Calculated properties

| crystal | symmetry | system | method | remark | result |
|---|---|---|---|---|---|
| wurtzite AlN | - | Be_Al–Si_Al pair, charge state 0 | DFT-r2SCAN | such values missed their lab check, which had only other elements | initial-state Al 2p binding-energy shift from the perfect crystal (mean over 3 atoms 2.6 Å from the defect's centre) 0.04 eV; initial-state Al 2p binding-energy shift from the perfect crystal (one atom 3.4 Å from the defect's centre) -0.18 eV; initial-state Al 2p binding-energy shift from the perfect crystal (mean over 2 atoms 4.0 Å from the defect's centre) -0.20 eV; initial-state Al 2p binding-energy shift from the perfect crystal (one atom 4.1 Å from the defect's centre) 0.25 eV; initial-state Al 2p binding-energy shift from the perfect crystal (one atom 4.6 Å from the defect's centre) -0.12 eV |
| tetragonal SrTiO3 | I4/mcm | Ir_Ti, charge 0, spin 1/2, about C1 symmetry, nucleus: O with 1 Ir at 1.95 Å, 1 Ti at 2.00 Å and 3 Sr at 2.65 to 2.77 Å, 1.95 Å from the atom with the most spin | PBEsol on HSE06 geometries | some of the distortion may be the host's own | isotropic ¹⁷O hyperfine coupling a -2.94 MHz; axial ¹⁷O hyperfine coupling b (A∥ = a + 2b) -15.7 MHz; quadrupole coupling eQVzz/h of ¹⁷O -4.69 MHz; net spin on the atom (in its Voronoi cell) 0.107 electrons |
| amorphous In-Ga-Zn-O (In:Ga:Zn = 1:4:1) | - | O atom (bonded to 2 In, 1 Ga and 1 Zn; 3.15 Å from the defect) at interstitial H (charge -1; as a hydroxyl; nearest metals Ga at 2.4 Å, Ga at 2.6 Å, Zn at 2.7 Å, Ga at 2.8 Å and In at 3.0 Å) | DFT-r2SCAN | such values missed their lab check; a learned potential made the glass; it may ionize in a larger cell; metals trap two of the electrons, and in HSE06 such forms are almost never as stable as charge +1 | quadrupole coupling C_Q of ¹⁷O -3.31 MHz; field-gradient asymmetry η 0.85 |
| gas-phase protolysis Sc(Me-amd)3 + CH3OH → Sc(Me-amd)2(CH3O) + HMe-amd | - | HMe-amd: N,N'-dimethylacetamidine, Me-amd: N,N'-dimethylacetamidinate | PBE0-D3(BJ)//ωB97X-D3(BJ) | the same calculation in ωB97M-V missed its lab check on activation energies; the saddle lies below the separated products | activation enthalpy at 298 K (from separated reactants, singlet path) -52.6 kJ/mol |
| fluorinated (111)-oriented bixbyite In2O3 surface with 3.4 μ-F per nm² | - | surface O atom (bonded to Mo of the adsorbate; 3.0 Å above the adsorbate-free surface's top heavy atom) beside reacted MoF6 (split into F5MoO (with O from the slab, on In) and F (on In)), surface concentration Γ = 0.56 nm⁻² | r2SCAN+rVV10 | other products may be lower | bond length O-Mo (to the adsorbate) 1.66 Å |
| cubic CoAl | Pm-3m | under uniaxial tension along [221], all other stress components relaxed | DFT-r2SCAN | run without spin, though a magnetic state lies lower at the highest stress; past the first instability in r2SCAN | strain energy (at 17.5% tensile strain) 250.6 meV/atom; strain energy (at 20% tensile strain) 305.7 meV/atom; strain energy (at 22.5% tensile strain) 361.3 meV/atom; strain energy (at 25% tensile strain) 416.8 meV/atom; strain energy (at 27.5% tensile strain) 471.7 meV/atom; strain energy (at 30% tensile strain) 525.3 meV/atom |
| cubic Pt | Fm-3m | (7 -1 1) surface, stepped surface with (100) terraces, unreconstructed | r2SCAN+rVV10 on rescaled PBEsol geometries | not checked against measurements | work function 5.73 eV |
| Ir(111)-(2×2)-O (θ = 1/4, fcc sites) | - | Cl atom (bonded to Ga; one of 2 alike) of intact adsorbed GaCl3, surface concentration Γ = 0.98 nm⁻² | r2SCAN+rVV10 | at best metastable, as a reacted form is lower | bond length Cl-Ga 2.12 Å; height above the adsorbate-free surface's top heavy atom 2.9 Å |
| 4H-SiC substrate with its polar faces covered by nitrided SiO2 | - | C atom (bonded to 1 O at 1.43 Å and 3 Si at 1.91 to 1.95 Å; 3.1 Å from the defect's centre; 0.8 Å into the 4H-SiC from the interface at the C face (000-1) of 4H-SiC) at interstitial H (charge +1; 0.1 Å into the amorphous SiO2 from the interface at the C face (000-1) of 4H-SiC) in a stack | DFT-HSE06 | one small model of the interface | intrinsic-atomic-orbital (IAO) charge of C (ground state) -0.55 e |
| acac ligand detachment from Ru(acac)3* to give Ru(acac)2* + acac* on Ru(10-15) with O preadsorbed at 5.9 × 10¹⁴ atoms/cm² | - | 1.69 nm² cell, acac: acetylacetonate | optB88-vdW//rev-vdW-DF2 | the same calculation in rev-vdW-DF2 missed its lab check on clean surfaces' barriers; the layer rearranges into a higher form than its reference, and a lower one may exist; the search may have missed a lower arrangement of the layer | activation barrier from the adsorbed reactant 0.68 eV; energy of the transition state relative to the gas-phase reactant -2.77 eV |
| α-cristobalite SiO2(101) with 4.9 single silanols per nm² | - | band of the Si-O stretch of OH bonded to Mg and Si (one mode per cell) at the reacting site after the step O-SiMe3* + MgCp2 → O-Mg(C5H5)* + Si(C5H5)Me3 (earlier: SiMe3(NMe2) binds at O-H and loses NMe2 as HNMe2), 1.6 nm² cell | r2SCAN+rVV10 | such values missed their lab check in r2SCAN+rVV10; the product may have lower forms | harmonic wavenumber 855 cm-1; harmonic wavenumber with D in place of H 863 cm-1 |
| zinc-blende InP | F-43m | Re on In's site, net spin 2 μB at charge +2 and 1 μB at charge +1 | DD-r2SCAN | such values missed their lab check | emission width at 0 K (electron capture at charge +2) 0.12 eV; emission width at 0 K (hole capture at charge +1) 0.12 eV |